Task: estimate the r2SCAN meta-GGA result for an O atom (bonded to 1 In and 2 Ga at 1.87 to 2.06 Å) in amorphous ternary oxide containing indium and gallium in a mole ratio of 1 to 2 (melt-quench model no. 1, without defects) (remark: such values missed their lab check; a learned potential made the glass).
Answer: ¹⁷O NMR quadrupolar coupling parameter C_Q 4.49 MHz and EFG tensor asymmetry 0.65

Task: estimate the r2SCAN meta-GGA result for an O atom (bonded to 2 Ga and 1 Zn; 2.62 Å from the defect) at an O vacancy holding one H (charge +1; as H on metal; the missing O was bonded to 2 Ga and 1 Zn; nearest metals Ga at 1.8 Å, Zn at 2.2 Å, Ga at 2.8 Å, Ga at 3.1 Å and Ga at 3.3 Å) in amorphous Ga-Zn oxide (Ga:Zn = 2:1) (remark: such values missed their lab check; a learned potential made the glass).
Answer: ¹⁷O NMR quadrupolar coupling parameter C_Q 4.64 MHz and EFG tensor asymmetry 0.74

Task: estimate the HSE06 on r2SCAN geometries result for an O atom (bonded to 2 In and 2 Zn at 1.99 to 2.23 Å) (the lower in coupling of 2 such) in amorphous In-Zn oxide (In:Zn = 1:2) (defect-free, quenched sample 1) (remark: such values missed their lab check; a learned potential made the glass).
Answer: ¹⁷O NMR quadrupolar coupling parameter C_Q -2.13 MHz

Q: What does r2SCAN meta-GGA give for an O atom (bonded to 2 Ga and 1 Zn; 3.11 Å from the defect) at interstitial H (charge -1; as a hydroxyl; nearest metals Ga at 2.5 Å, Zn at 2.5 Å, Ga at 2.6 Å, In at 3.0 Å and Zn at 3.4 Å) in amorphous 1:3:2 indium-gallium-zinc oxide (remark: such values missed their lab check; a learned potential made the glass; metals trap two of the electrons, and in HSE06 such forms are almost never as stable as charge +1)?
A: The ¹⁷O NMR quadrupolar coupling parameter C_Q is 5.21 MHz and the EFG tensor asymmetry is 0.48.

Task: estimate the r2SCAN meta-GGA result for an O atom (bonded to 4 Zn; 2.93 Å from the defect) at an O vacancy (charge 0; the missing O was bonded to 3 In and 2 Zn; nearest metals In at 1.5 Å, Zn at 2.2 Å, Zn at 2.3 Å, In at 2.6 Å and In at 2.6 Å) in amorphous ternary oxide containing indium and zinc in a mole ratio of 1 to 5 (remark: such values missed their lab check; a learned potential made the glass).
Answer: ¹⁷O NMR quadrupolar coupling parameter C_Q 3.56 MHz and EFG tensor asymmetry 0.84

Task: estimate the r2SCAN meta-GGA result for an O atom (bonded to 1 In, 1 Ga and 2 Zn at 1.88 to 2.29 Å) in InGaZnO4 in a low-density amorphous state at 5.24 g/cm³ (melt-quench model no. 1, without defects) (remark: such values missed their lab check; a learned potential made the glass).
Answer: ¹⁷O NMR quadrupolar coupling parameter C_Q 1.86 MHz and EFG tensor asymmetry 0.69

Q: What does LAK on r2SCAN geometries give for an O atom (bonded to 3 Ga; 3.96 Å from the defect) at an O vacancy holding two H (charge +2; as one H on metal and a hydroxyl; the missing O was bonded to 4 Ga; nearest metals Ga at 1.8 Å, Ga at 2.1 Å, Ga at 2.2 Å, Ga at 2.4 Å and Ga at 3.3 Å) in non-crystalline Ga2O3 (remark: such values missed their lab check; a learned potential made the glass)?
A: The ¹⁷O NMR quadrupolar coupling parameter C_Q is 4.77 MHz.

Q: What does r2SCAN meta-GGA give for an O atom (bonded to 4 In at 2.11 to 2.32 Å) in amorphous ternary oxide containing indium and zinc in a mole ratio of 5 to 1 (melt-quench model no. 2, without defects) (remark: such values missed their lab check; a learned potential made the glass; the sign means little, as η is near 1)?
A: The ¹⁷O NMR quadrupolar coupling parameter C_Q is -1.65 MHz and the EFG tensor asymmetry is 0.93.